Computed values

compound, space group, system, functional, remark, ΔEf [eV]
Sr4Te3, R-3m, "neutral Te vacancy (site 2 of 2), 28-atom cell, Sr-rich", HSE, doubtful: it includes the strain energy of another functional's geometry, 0.5